Calculated properties

With PBEsol, we obtain for Sr2SbBr in I41/amd, No. 141 a directionally averaged hole effective mass (harmonic mean) of 0.337 m_e, a VRH shear modulus G of 17.49 GPa, a Young's modulus (Voigt–Reuss–Hill average) of 43.32 GPa, a C11 of 80.13 GPa, a C12 of 10.21 GPa and a C13 of 9.64 GPa. With PBEsol, we obtain for RuSrP in P4/nmm, No. 129 a min. optical phonon freq. at Γ (imag. as negative) of 85.49 1/cm, a ρ_ab (phonon-limited, 300 K) of 38.35 μΩ-cm, a c-axis electron-phonon resistivity at 300 K of 52.05 μΩ-cm, an electron-phonon coupling parameter of 0.389 and an average distance an electron travels between collisions at 300 K of 7.267 nm. With r2SCAN, we obtain for manganese niobate in C2/m, No. 12 (remark: doubtful) a lattice constant c of 6.754 angstrom and a conventional unit-cell parameter β of 115.2 °. When GaN (hexagonal, P63mc) at ambient pressure is measured, the band gap is 3.5 eV (0 K). With revTPSS, we obtain for gallium(III) nitride in P42/mnm, No. 136 (under 8 GPa) a computed energy band gap of 2.01 eV.